DFT results

crystal; case; theory; remark; adsorption energy per H2O relative to the bare film (negative if favorable) [eV]
unsupported 6-cation-layer (001) slab cleaved from ferroelectric o-Hf0.5Zr0.5O2 (Pca21); polar c axis, alternating Hf and Zr planes, 2 H2O adsorbed on each surface per 26 Å² cell, surfaces labeled by the as-cut polarization; PBEsol on r²SCAN+rVV10 geometries; "the same calculation in r2SCAN+rVV10 missed its lab check; the film left that phase as it relaxed, and what it became depends on the search; rough, as the bare film leaves this phase"; -1.371